Calculations on an isolated Ca⁰–Ga⁰ atom pair (head-on impact, CM-frame energies, lowest electronic state obtained) with scalar-relativistic PBE0 (remark: not checked against measurements) yield a r_min(E = 1 eV) of 2.171 Å, a r_min(E = 3 eV) of 1.944 Å, a r_min(E = 10 eV) of 1.613 Å, a r_min(E = 30 eV) of 1.300 Å, a r_min(E = 100 eV) of 0.996 Å and a r_min(E = 300 eV) of 0.736 Å.